DFT results

barium zirconium borate (BaZr(BO₃)₂) [No. 148]; DFT (r2SCAN); area of the smallest cell lattice-matched to germanium (001) to within 2%: 225 Å²; epitaxial strain on Ge(001) (best simple match): 9.5 %
MnNi₂Te₃ [No. 194]; DFT (r2SCAN); area of the smallest cell lattice-matched to germanium (001) to within 2%: 113 Å²; epitaxial strain on Ge(001) (best simple match): 7.7 %